{"formula": "orthorhombic LiSi₂N₃", "sg": "Cmc2₁, no. 36", "xc": "r²SCAN", "share of the strongest infrared line between 770 and 1250 cm⁻¹ in the strength of all [%]": 21, "strength of the strongest infrared line between 770 and 1250 cm⁻¹ [km/mol per formula unit]": 1465, "strength per volume of all the infrared lines between 770 and 1250 cm⁻¹ [km/mol per Å³]": 87.27}
{"formula": "orthorhombic Li₂Si₂O₅", "sg": "Ccc2, no. 37", "xc": "r²SCAN", "share of the strongest infrared line between 770 and 1250 cm⁻¹ in the strength of all [%]": 16, "strength of the strongest infrared line between 770 and 1250 cm⁻¹ [km/mol per formula unit]": 957, "strength per volume of all the infrared lines between 770 and 1250 cm⁻¹ [km/mol per Å³]": 33.46}